Calculated properties

We ran HISS on Mg2NiCoSb2 (space group Ibam) and found that its calculated band gap is 0.00 eV. When a monoclinic Ta2S3(110) slab (space group No. 11) (thickness t = 5.7 Å) is calculated with HSE03, the calculated smallest direct gap is 0.375 eV. We ran DFT-HSE06 on scandium on the calcium site in hexagonal CdCaPH (space group No. 186) (1 in every 8 substituted) (remark: doubtful: it includes the strain energy of another functional's geometry) and found that its substitution energy is 1.54 eV. When a hexagonal InHf4C2Sb(11-20) slab (space group No. 187) (thickness t = 8.3 Å) is calculated with HSEsol, the calculated band gap is 0.00 eV. When rhombohedral VSb3Se8 (space group No. 166) is calculated with r2SCAN+D3(BJ), the volume is 25.6 Å³/atom. When a tetragonal AlPt8(100) slab (space group No. 139) (thickness t = 4.1 Å) is calculated with DFT-r2SCAN, the surface energy is 2.30 J/m2. We ran r2SCAN+SOC on tetragonal Pt2YMg4 (space group No. 136) and found that its density of states within about 0.4 eV of the Fermi level is 0.501 states/eV per atom. We ran DFT-HSE06 on rhombohedral SnPd2Ti2 (space group No. 166) and found that its density of states within about 0.2 eV of the Fermi level is 0.358 states/eV per atom, its spin polarisation near the Fermi level is 53.10 % and its largest spin moment on one atom is 0.988 μB. When S substituting for N (next to 3 Mo and 3 Ru) in TiMo2RuN4 (space group P-3m1) (1 in 16) is calculated with DFT-r2SCAN, the lattice constant a is 2.894 Å, the lattice constant c is 11.23 Å, the mean distance from the doped site to its 6 nearest neighbours is 2.287 Å and the change in volume per atom is 3.263 %. We ran DFT-PBEsol on rhombohedral Ra2AsI (space group No. 166) and found that its shear modulus (Hill average) is 12.82 GPa, its Young's modulus (Hill average) is 32.81 GPa, its elastic constant C11 is 44.46 GPa, its elastic constant C12 is 14.57 GPa and its elastic constant C13 is 17.94 GPa. We ran DFT-PBEsol on a monoclinic Cu2Ge3O8(100) slab (space group No. 12) (thickness t = 14.4 Å) (remark: not the ground state) and found that its work function is 6.09 eV. When a (101) film of ZnAg4Ca5 (approx. thickness: 7 Å, orientation: {510} (parent cubic basis)) is calculated with DFT-PBEsol, the density of states within about 0.2 eV of the Fermi level is 0.626 states/eV per atom.